DFT results

| Compound | Symmetry | Method | Result |
|---|---|---|---|
| monoclinic V2Pd5Pt5 | C2/m | r²SCAN | average Bader volume per V atom 9.3 Å³; average Bader volume per Pd atom 14.7 Å³; average Bader volume per Pt atom 17.0 Å³ |
| CsScCl2F2 | P4/mmm | r2SCAN+rVV10 | average Bader volume per Cs atom 34.1 Å³; average Bader volume per Sc atom 8.7 Å³; average Bader volume per Cl atom 32.4 Å³; average Bader volume per F atom 16.6 Å³ |
| monoclinic Tl3AcSc2Se6 | C2/m | r2SCAN+rVV10 | average Bader volume per Tl atom 30.6 Å³; average Bader volume per Sc atom 11.2 Å³; average Bader volume per Ac atom 25.0 Å³; average Bader volume per Se atom 33.4 Å³ |
| tetragonal In7Bi | I4/mmm | r²SCAN | average Bader volume per In atom 26.7 Å³; average Bader volume per Bi atom 32.2 Å³ |
| monoclinic AgCdCl4 | P21/c | r2SCAN+rVV10 | average Bader volume per Ag atom 16.7 Å³; average Bader volume per Cd atom 16.0 Å³; average Bader volume per Cl atom 27.8 Å³ |
| hexagonal La3AgAl3Ge2 | P-62m | r²SCAN | average Bader volume per La atom 23.1 Å³; average Bader volume per Ag atom 26.0 Å³; average Bader volume per Al atom 18.9 Å³; average Bader volume per Ge atom 29.0 Å³ |
| tetragonal FeTaNbO6 | P42nm | r2SCAN+U | average Bader volume per Fe atom 9.5 Å³; average Bader volume per Ta atom 9.0 Å³; average Bader volume per Nb atom 8.9 Å³; average Bader volume per O atom 12.9 Å³ |
| V6PdGe | Pm-3 | r²SCAN | average Bader volume per V atom 11.8 Å³; average Bader volume per Pd atom 20.0 Å³; average Bader volume per Ge atom 19.0 Å³ |
| InGa9Sn2 | P4/mmm | r²SCAN | average Bader volume per In atom 20.5 Å³; average Bader volume per Ga atom 19.4 Å³; average Bader volume per Sn atom 25.8 Å³ |
| monoclinic MnPd8As2 | Cm | r²SCAN | average Bader volume per Mn atom 11.8 Å³; average Bader volume per Pd atom 16.2 Å³; average Bader volume per As atom 14.2 Å³ |
| HfPdIn5 | P4/mmm | r²SCAN | average Bader volume per Hf atom 18.1 Å³; average Bader volume per Pd atom 20.6 Å³; average Bader volume per In atom 23.2 Å³ |
| Pt2ScO6 | P-31m | r²SCAN | average Bader volume per Pt atom 11.9 Å³; average Bader volume per Sc atom 8.7 Å³; average Bader volume per O atom 11.6 Å³ |